Simulation summary

vacant Si site near the boundary between HfSiO4 and a Si(001) substrate, in Si, 1.8 Å from interface 1 (upper Si(001) face in contact with HfSiO4), site coordinated by 4 Si
functional: DFT-HSE06
remark: one site in one model; the defect moves or rebonds away from this site; includes a wider rearrangement of the stack; this method missed its lab check
transition level above valence band of Si (+1/0): 0.67 eV
transition level below conduction band of Si (+1/0): 0.46 eV
transition level above valence band of amorphous HfSiO4 (+1/0): 3.44 eV
transition level below conduction band of amorphous HfSiO4 (+1/0): 2.46 eV

vacant Si site near the boundary between HfO2 and a Si(001) substrate, in Si, 1.7 Å from interface 1 (upper Si(001) face in contact with HfO2), site coordinated by 4 Si
functional: DFT-HSE06
remark: one site in one model; one charge is only metastable; the defect moves or rebonds away from this site; includes a wider rearrangement of the stack; the carrier is trapped on other atoms nearby; this method missed its lab check
transition level above valence band of Si (-1/-2): 1.26 eV
transition level below conduction band of Si (-1/-2): -0.14 eV
transition level below conduction band of amorphous HfO2 (-1/-2): 2.10 eV

vacant Si site near the boundary between SiO2 and a Si(111) substrate, 7.8 Å into Si from interface 2, 4-fold Si-coordinated site
functional: HISS
remark: one site in one model; a nearby site is lower; a lower state of another sort isn't counted; the same calculation in HSE06 missed its lab check
transition level above valence band of Si (+1/0): 0.27 eV
transition level above valence band of Si (0/-1): 0.98 eV
transition level above valence band of Si (-1/-2): 1.34 eV

vacant Si site near the boundary between Si3N4 and a Si(001) substrate, 9.3 Å into Si from interface 1, 4-fold Si-coordinated site
functional: DFT-r2SCAN
remark: one site in one model; one charge is only metastable; the same calculation in HSE06 missed its lab check
transition level above valence band of Si (+2/+1): -0.24 eV

V_Si near the interface of Hf0.5Zr0.5O2 over SiO2 on Si(001), in Si, 1.7 Å from interface 1 (upper Si(001) face in contact with SiO2), site coordinated by 4 Si
functional: DFT-HSE06
remark: one site in one model; one charge is only metastable; includes a wider rearrangement of the stack; this method missed its lab check
transition level above valence band of Si (0/-1): 1.34 eV
transition level below conduction band of Si (0/-1): -0.21 eV
transition level above valence band of amorphous SiO2 (0/-1): 5.31 eV
transition level below conduction band of amorphous SiO2 (0/-1): 2.17 eV
transition level above valence band of amorphous Hf0.5Zr0.5O2 (0/-1): 4.44 eV
transition level below conduction band of amorphous Hf0.5Zr0.5O2 (0/-1): 0.87 eV

interstitial Si near the interface of Si4O5N2 on Si(001), 0.3 Å deep in a-Si4O5N2 from interface 1, 1 N + 3 Si bonded in charge state +2, 1 O + 2 Si bonded in charge state -2
functional: DFT-r2SCAN
remark: one site in one model; one charge is only metastable; includes a wider rearrangement of the stack; the defect moves or rebonds away from this site; the same calculation in HSE06 missed its lab check
transition level above valence band of Si (0/-2): 1.82 eV

an N dangling bond (backed by two Si) with Se in place of the N near the interface of Si2N2O on Si(001), 0.4 Å into the amorphous Si2N2O from interface 1
functional: TASK
remark: one site in one model; one charge is only metastable; a nearby site is lower; a lower state of another sort isn't counted; the same calculation in HSE06 missed its lab check
transition level above valence band of Si (+2/+1): -0.35 eV
transition level above valence band of Si (+2/0): -0.43 eV

vacant Si site near the boundary between Al2O3 and a Si(001) substrate, 0.4 Å into the Si from interface 2, the lower (001) face of Si against Al2O3, at a site bonded to 2 O + 2 Si
functional: HISS
remark: one site in one model; one charge is only metastable; includes a wider rearrangement of the stack; the carrier is trapped on other atoms nearby; its rebonding leaves an atom further out short of a bond; not converged with the cell's size; the same calculation in HSE06 missed its lab check
transition level above valence band of Si (+2/+1): -0.30 eV